Calculated properties

Calculations on one H2 molecule in borosilicate glass (Si30B8O72 model, Si:B = 15:4) (min.-energy site, 1 cell, d(center–nearest atom) = 2.95 Å in pristine glass, min. contact d(H···O) = 2.78 Å) with r²SCAN on r²SCAN+rVV10 geometries (remark: not checked against measurements; the glass is a bond-switching model) yield a dissolution energy (referenced to the free gas, negative if favorable) of -0.05 eV.
With r²SCAN ΔSCF on r²SCAN+rVV10 geometries, we obtain for a W atom (in F5W; bonded to 5 F, and to O of the surface) of reacted WF6 (split into F5W (on O) and F (on Si)) on amorphous SiO2 with 4.1 OH per nm² (coverage 0.69 per nm²) (remark: its lab check passed, but had no case like this; one small patch, and a learned potential made the glass; the surface is metastable, as it has a lower form; its calibration, in a metal, may not carry over; other products may be lower; less sure, as electrons probably drifted into a level that the hole pulls down; functionals disagree widely; less sure for a transition metal in a compound) a W 4f7/2 core-electron binding energy (CEBE) from the adsorbate-free substrate's vacuum level on a scale anchored to one measured line of 44.20 eV.
With rev-vdW-DF2 on r²SCAN+rVV10 geometries, we obtain for the reaction Si-O + H2O → Si-OH + H-O of one molecule with one Si-O bond in ZrSiO4 in the amorphous state (at one 1.64 Å bond between the attacked Si (bonded to 4 O) and the leaving O (bonded to 1 Si and 2 Zr, at 100° and 137° to the bond), selected for its low transition state) (remark: not checked against measurements; a learned potential made the glass; other bonds change too; the search is unsure in glasses with a metal) an energy of the molecular precursor state relative to the gas-phase molecule plus the empty glass of -1.04 eV.
Calculations on the dissociation of SiFBr2I into SiFBrI and Br in the gas phase with r²SCAN-D4//ωB97X-D3(BJ) (remark: not checked against measurements) yield a ΔE_diss(0 K) of 3.77 eV.
Calculations on the reaction AlCl3* + CoCl2* → AlCl4* + CoCl* on Al/Co-terminated CoAl(110) with r²SCAN+rVV10//rev-vdW-DF2 (remark: this method puts whole depositions too far uphill; the energy of spin polarization is rev-vdW-DF2's; a bond is so stretched that an adsorbate may be little more than its pieces; the program warned about an electronic state; the slab's lower magnetic state isn't used) yield a reaction energy with each species adsorbed separately of -0.55 eV.
Calculations on the dissociation of TaF4(NH2) into TaF3(NH2) and F in the gas phase with r²SCAN-D4//ωB97X-D3(BJ) (remark: not checked against measurements) yield a ΔE_diss(0 K) of 6.33 eV.
With PBE0-D3(BJ)//ωB97X-D3(BJ), we obtain for the gas-phase dissociative electron attachment e⁻ + MeNHNH2 → N2H3 + CH3⁻ (parent molecule: methylhydrazine) (remark: not checked against measurements) a minimum energy thermochemically required for the reaction at 0 K of 2.72 eV.
Calculations on an O atom (bonded to 3 In; 2.87 Å from the defect) at interstitial H (charge +1; as a hydroxyl; nearest metals In at 2.7 Å, In at 2.7 Å, In at 2.8 Å, In at 2.8 Å and In at 2.9 Å) in amorphous In-Ga-Zn-O (In:Ga:Zn = 10:1:1) with HSE06 on r²SCAN geometries (remark: such values missed their lab check; a learned potential made the glass) yield a C_Q(¹⁷O) of 5.39 MHz.
Calculations on an isolated pair of neutral Rh and La atoms (lowest electronic state found, relative to the separate atoms) with scalar-relativistic ωB97M-V (remark: not checked against measurements) yield an E_int at R = 0.8 Å of 671.5 eV, an E_int at R = 0.9 Å of 417.4 eV, an E_int at R = 1 Å of 254.6 eV, an E_int at R = 1.1 Å of 153.5 eV, an E_int at R = 1.2 Å of 91.65 eV and an E_int at R = 1.3 Å of 53.74 eV.
With r²SCAN+rVV10, we obtain for Ca-substituted wurtzite ZnO (16.7% cation-site substitution) (zero stress, one Zn40Ca8O48 special quasirandom structure (SQS), single-domain) (remark: not checked against measurements) a stiffness matrix element C11 of 186 GPa, a stiffness matrix element C12 of 123 GPa, a stiffness matrix element C13 of 111 GPa, a stiffness matrix element C33 of 155 GPa and a stiffness matrix element C44 of 34 GPa.
Calculations on the gas-phase reaction NbH5 + H2O → NbH4(OH) + H2 with PBE0-D3(BJ)//ωB97M-V (remark: not checked against measurements; the reactants first form a complex; the barrier from the reactants' complex may be much higher) yield an enthalpy of activation at 298 K (one step, relative to separated reactants) of -76.3 kJ/mol.
With HISS, we obtain for fluorine substituting for oxygen in amorphous indium gallium zinc oxide (In:Ga:Zn = 5:1:6) (at an O site originally bonded to Zn at 1.97 Å, In at 2.05 Å, In at 2.12 Å, Zn at 2.33 Å, Fermi level at the conduction band minimum, against ½F2 and ½O2) (remark: a learned potential made the glass; not checked against measurements; one site in one model; includes a lasting rearrangement of the glass) a ΔE_f (charge -1) of 1.35 eV.
With ωB97M-V/SMD//B3LYP-D4 with 12 explicit outer waters, we obtain for [Co(NH3)3(H2O)3]²⁺ = [Co(NH3)3(OH)]⁺ + 2 H2O + H⁺ (aqueous) (remark: this method missed its lab check; the method's mean absolute error on like measurements is 1.6 log units) a −log₁₀ K_a (T = 25 °C) of 12.7 and a standard reaction Gibbs energy at 25 °C of 72.5 kJ/mol.
Calculations on a Ga atom (bonded to 4 O; 2.98 Å from the defect) at interstitial H (charge -1; as H on metal; nearest metals In at 1.8 Å, Ga at 1.8 Å, Zn at 2.8 Å, Ga at 3.0 Å and In at 3.1 Å) in amorphous In-Ga-Zn oxide (In:Ga:Zn = 2:3:1) with r²SCAN (remark: such values missed their lab check; a learned potential made the glass; usually not the lowest form at this charge; the sign means little, as η is near 1) yield a nuclear quadrupole coupling constant C_Q of ⁷¹Ga of -19.9 MHz and an asymmetry parameter η of the electric field gradient tensor of 0.92.
Calculations on the gas-phase dissociative electron attachment e⁻ + GaCl3(PMe3) → GaCl2(PMe3)⁻ + Cl with r²SCAN-D4//ωB97X-D3(BJ) (remark: not checked against measurements) yield a minimum energy thermochemically required for the reaction at 0 K of 2.42 eV.
With RPBE, we obtain for Mn on the Si site at the (011) twin boundary in MnP-type NiSi (areal solute density 1/0.66 nm⁻²) (remark: not checked against measurements) an effect of solute on work of separation, per solute atom, Rice-Wang (positive = cohesion-enhancing, negative = embrittling), ground-state solute site on either fracture surface of -0.43 eV.
With r²SCAN+rVV10, we obtain for the reaction Si-CH3 + H2S → Si-SH + CH4 of one molecule with one Si-CH3 bond in Si27C18O45H54 supercell representing low-k OSG (SiCOH) with 2 terminal methyls per 3 Si (attack at the Si of one SiO3C1 unit, 1.85 Å bond taken as typical, leaving C attached to 3 H and 1 Si at 108°, 112° and 113° to this bond) (remark: the glass is a bond-switching model) a zero-point vibrational energy correction for the pre-reactive complex with respect to the separated molecule and glass of 0.06 eV, a ΔZPE‡ relative to the separated gas molecule and glass host of 0.05 eV and a ZPVE correction to the reaction energy (free molecule and guest-free glass as reactants, by-product released to the gas phase) of 0.07 eV.
Calculations on an O atom (bonded to 2 Ga and 1 Zn at 1.81 to 1.98 Å) in InGaZnO4 (amorphous, low density, 4.75 g/cm³) (melt-quench model no. 3, without defects) with r²SCAN with semicore states (remark: such values missed their lab check; a learned potential made the glass) yield a C_Q(¹⁷O) of 5.59 MHz.
Calculations on wurtzite AlN with Sr on 12.5% of the cation sites and Ti on 12.5% of the cation sites (stress-free, one quasi-random Al36Sr6Ti6N48 cell, single domain) with HSE (remark: not checked against measurements) yield an e33 piezoelectric coefficient of 1.25 C/m², an e31 piezoelectric coefficient of -0.42 C/m², an e15 piezoelectric coefficient of -0.31 C/m² and a thin-film piezoelectric stress constant e31,f (clamped) of -0.90 C/m².
With B2GP-PLYP-D3(BJ)//ωB97X-D3(BJ), we obtain for the ionizing collision of an electron with a free FeO(OH) molecule producing Fe(OH) + O⁺ + 2e (remark: not checked against measurements; a ground state's spin is unsure) a minimum energy thermochemically required for the reaction at 0 K of 18.10 eV.
Calculations on the reaction O-H* + Ru(acac)3 → O-Ru(acac)2* + Hacac (Ru(acac)3 = tris(acetylacetonato)ruthenium) on OH-terminated a-MoO3 (4.1 OH/nm²) as a model for molybdenum native oxide (10 Pa gas pressure, 1.46 nm² cell) with transition-state theory on optB88-vdW//r²SCAN+rVV10 (remark: r2SCAN+rVV10 missed its lab check on sticking probabilities; an electron probably moves on adsorption; an upper limit; from a constrained structure, not a true saddle; one patch of a glass that a learned potential made; the adsorbed molecule is an ion; with estimated vibrations) yield an Arrhenius activation energy at 250 °C, relative to the adsorbed state of 0.92 eV and a lg(k/s⁻¹) for the reaction starting from the adsorbed state, 250 °C of 1.7.
With RPBE//rev-vdW-DF2, we obtain for SiH2Cl2* decomposition to SiHCl2* + H* on the Si termination of C49-TiSi2(021) in the a < c < b cell setting (remark: not checked against measurements) a reaction energy with each species adsorbed separately of -0.62 eV.
Calculations on Si at the coincidence interface of Mo(110) with Si-terminated 3C-SiC(111) (1 solute per 0.84 nm², 6:5 surface unit cell match, twist angle 19.5°, SiC strain 2.3% and 0.2%) with GGA-PBEsol (remark: not checked against measurements; an idealized interface, with no sites tried inside the SiC) yield a segregation energy at the preferred site with respect to the substitutional position in bulk Mo (negative = exothermic) of -0.44 eV.
With r²SCAN + T-matrix and Boltzmann transport, we obtain for As-site Te in ZB indium monoarsenide ([defect] = 1×10²⁰ cm⁻³, q = +1, ignoring scattering from mobile carriers) (remark: this method missed its lab check on dopants that give free carriers; the defect's scattering is probably a little low; the host's gap nearly or wholly closes in this functional) a κ_L at 200 K of 25.8 W m⁻¹ K⁻¹, a κ_L at 400 K of 13.1 W m⁻¹ K⁻¹ and a κ_L at 600 K of 8.45 W m⁻¹ K⁻¹.
With LDA on PBEsol geometries, we obtain for Si randomly substituted for Co in cobalt metal (Co) [P6_3/mmc] (6.2 defects per 100 lattice sites, initialized ferromagnetically) a mean absolute local magnetic moment of 1.29 Bohr magnetons and a highest absolute value of the atom-resolved magnetic moments m_i of 1.52 Bohr magnetons.
With r²SCAN, we obtain for interstitial Ge in diamond cubic Si [Fd-3m] (net spin 0 μB at charge +2 and 1 μB at charge +1) (remark: one charge is never the lowest (negative U); such values missed their lab check) a ΔE_rel at q = +2, initial geometry q = +1 of 0.18 eV, a Huang-Rhys parameter for charge state +2, from the relaxed geometry of charge state +1 of 13, an effective phonon energy ħΩ in charge state +2, along the +2/+1 configuration coordinate of 14 meV, an effective phonon energy ħΩ in charge state +1, along the +2/+1 configuration coordinate of 10 meV and a full width at half maximum of the emission band at 0 K for hole capture at charge +1 of 0.14 eV.
With r²SCAN-D4/SMD//B3LYP-D4, we obtain for the aqueous cleavage of the Hf-O bond of HfF3-OSi(OH)3 (a cluster model of a silicate of Hf) by H3PO4 (3 further explicit waters, etchant at 1 mol/L, a path on which the metal first binds the new group) (remark: this method missed its lab check; in ωB97M-V/SMD it lies below a neighboring minimum, so is no barrier from that side; includes the metal's uptake of water; the metal may hold too few waters; forms with a further bridge, which can be much lower, were left out) a ΔG‡(TS2, H transfer) measured from the separated reactants at 25 °C of -59.9 kJ/mol.
With HSE06 ΔSCF on r²SCAN+rVV10 geometries, we obtain for a C atom (bonded to 3 H and Al, and to Si of the surface; one of 2 alike) of intact adsorbed AlMe3 on beta-Si3N4 (0001) (clean surface) (0.67 nm⁻² coverage) (remark: its lab check passed, but had no case like this; the surface is metastable, as it has a lower form; at best metastable, as a reacted form is lower) a C 1s core-electron binding energy (CEBE) from the adsorbate-free substrate's vacuum level on a scale anchored to one measured line of 290.33 eV.
With r²SCAN, we obtain for an O atom (neighbours Zn at 1.95 Å (which has 4 O), Zn at 2.02 Å (4 O), In at 2.10 Å (6 O), In at 2.19 Å (4 O); 3.03 Å from the defect) at interstitial H (charge -1; as H on metal; nearest metals Zn at 1.7 Å, In at 1.9 Å, Zn at 2.7 Å, Ga at 2.9 Å and Zn at 3.4 Å) in amorphous In-Ga-Zn-O (In:Ga:Zn = 1:1:2) (remark: such values missed their lab check; a learned potential made the glass; usually not the lowest form at this charge; includes a lasting rearrangement of the glass) a C_Q(¹⁷O) of 2.37 MHz and an asymmetry parameter η of the electric field gradient tensor of 0.62.
With rev-vdW-DF2//r²SCAN+rVV10, we obtain for the etch step *Hf + *OH + HCl(g) → *Hf-Cl + H2O(g) (HCl turning OH into H2O) on aminated monoclinic HfO2 (001), bearing 3.8 bridging NH2 per nm² and 3.8 bridging OH per nm² (lateral cell area of 1.06 nm²) (remark: not checked against measurements; other bonds change too; the surface is metastable, as it has a lower form) a ΔE (separated reactants → separated products) of 0.74 eV, a reaction energy before product desorption, relative to the separated reactants of -1.19 eV and an energy to desorb the gaseous product of 1.93 eV.
Calculations on the elementary step CH3NC(CH3)NCH* + * → CH3NC(CH3)NC* + H* on Ir(111) with rev-vdW-DF2 (remark: not checked against measurements) yield a reaction energy with each species adsorbed separately of -0.10 eV.
Calculations on the gas-phase oxidative addition Rh(C2H4)2(acac) + NH3 → RhH(C2H4)2(acac)(NH2) (acac: acetylacetonate) with ωB97X-D3(BJ) yield an entropy of reaction at 298 K and 1 bar of -134.6 J/(mol K) and a ΔZPE of reaction of -0.3 kJ/mol.